DFT results

| Formula | Space group | Functional | Volume [Å³ per atom] |
|---|---|---|---|
| SrCa₃Hf₄O₁₂ | Pm | r2SCANh | 12.9 |
| Zr2NbC2 | C2/m | r²SCAN | 14.8 |